According to r²SCAN, LaCoCuSi₂ [P4/nmm, tetragonal] has a calculated density of 6.427 g cm⁻³, a nearest-neighbor distance averaged over all atoms of 2.520 Å, an a-axis lattice constant of 4.121 Å, a cell parameter along the c axis of 9.664 Å and a Co–neighbour distance averaged over the 5 closest atoms of 2.349 Å.
At the BLYP level, RuBi [Pnma, orthorhombic] shows a calculated Eg of 0.0 eV. In the lab, RuBi (phase not stated) shows a band gap of 0 eV (a metal, no gap).
At the DD-PBE0 level, CsCN [R3m, rhombohedral] shows a calculated Eg of 8.5 eV.
According to PBEsol, RbHTe [P2₁/m, monoclinic] has a volume of 33 A^3/atom.
At the r²SCAN level, Ba₂Cu₃ [R-3m, rhombohedral] shows an electronic density of states near the Fermi level (within about 0.4 eV) of 0.518 states/eV per atom.
According to PBEsol, PrNi₂In [Pmma, orthorhombic] has an electronic density of states near the Fermi level (within about 0.4 eV) of 2.315 states/eV per atom, a spin polarization around the Fermi energy of 75.10 % and a maximum site-projected spin moment of 1.851 μB.
According to PBEsol, SrRhNiBi2 [P4/nmm] has an electronic density of states near the Fermi level (within about 0.4 eV) of 0.652 states/eV per atom.
According to PBEsol, ordered Cd₀.₇₅Mg₀.₂₅Se₀.₅S₀.₅ [R3m, rhombohedral] (4/4 SL) has a formation energy from the elements of -0.8 eV atom⁻¹.